We ran PET-OMAD-S (machine-learned potential) on Cs2Mg2PAs in P4mm and found that its compression modulus is 22 GPa.

When Mg2ZrO4 in C2/m is calculated with r2SCAN meta-GGA, the electron effective mass m* is 0.85 m_0.

When ScNaSe₂ in R3m, rhombohedral is calculated with optB88-vdW, the V/N is 25.8 Å3/atom.

We ran HSE06 hybrid DFT on Cu₂Al₅ in C2/m, monoclinic and found that its V/N is 15.0 Å3/atom.